DFT results

| compound | space group | functional | site moments without the 4f moments of Dy (Gd) [μB] |
|---|---|---|---|
| GdDyBr6 | C2, monoclinic | r2SCAN+rVV10 | 6.97 |